Calculated properties

Ba6Mg7F26 (Immm); r2SCAN; ΔE(VB1–VB2) 0.00 eV